DFT results

compound	space group	case	functional	remark	work function Φ [eV]
Ti2Ru	Cmcm	(010)-oriented surface, 13.2 Å thick film	r²SCAN+SOC	-	4.41
RhGe4	P3121	(10-10) surface, 8.9 Å film	HISS	-	4.60
IrCo2Ga	F-43m	(110)-oriented surface, 6.2 Å thick film	r2SCAN	-	4.86
rock-salt ScSe	Fm-3m	(110) surface, 3.8 Å film	r2SCAN	-	3.12
Pd2GeSi	P2_1	(100)-oriented surface, 14.8 Å thick film	LDA	-	4.83
eta-Mn3N2	I4/mmm	(110) surface, 4.0 Å film	r2SCAN	not the ground state	3.74
Mo3Cr4	I4/mmm	(110)-oriented surface, 8.4 Å thick film	LDA	-	4.57
V2Pd3	Cmcm	(001) surface, 8.7 Å film	MS-B86bl	-	4.60
TiGa	I41/amd	(001) surface, 9.6 Å film	LDA	-	3.86
Ru2CoNi	R-3m	(11-20) surface, 3.9 Å film	r2SCAN	doubtful	4.24
Pd2Sn4Sb	R-3m	(10-11)-oriented surface, 7.7 Å thick film	r²SCAN+SOC	-	4.27
Ba6IrPt	R-3	(10-10) surface, 11.0 Å film	r2SCAN	-	2.32
SrNiCuSi	R3m	(11-20)-oriented surface, 10.1 Å thick film	optPBE-vdW	-	3.47
LaSc5Zn4	P4/mmm	(101) surface, 6.5 Å film	HSE06	-	3.42
YPd6Zn5	-	(010)-oriented film, ~12 Å thick ({110} of the parent tetragonal lattice), outermost Pd replaced by Ni	HSE06	-	4.15
Co4AgAl5	P4/mmm	(110)-oriented surface, 8.0 Å thick film	SG4	-	4.75
Bi3Te4	-	I-for-Te substitution (ITe) (6-fold site) in a sheet, I doping level: 25%	MS1	doubtful	4.44
Ca3Pd2Sn3	C2/m	(010)-oriented surface, 6.9 Å thick film	r2SCAN	-	3.87
VNi2Zn	P4/mmm	(110)-oriented surface, 3.6 Å thick film	r²SCAN+rVV10	-	4.52
AuGeP2	I-42d	(110)-oriented surface, 9.8 Å thick film	TASK	-	5.13
HfNb2Ge	-	(001) film, about 8 Å thick (on the ordered crystal's own axes), with V for the outermost Nb	BEEF-vdW	-	4.29
Nb7Mo	I4/mmm	(100)-oriented surface, 11.5 Å thick film	r²SCAN+D3(BJ)-ATM	-	4.58
IrCo	P-6m2	(11-20)-oriented surface, 4.0 Å thick film	HSE06	doubtful	4.79
SrLaAu3	Cmcm	(010)-oriented surface, 14.3 Å thick film	HSE06	doubtful	2.70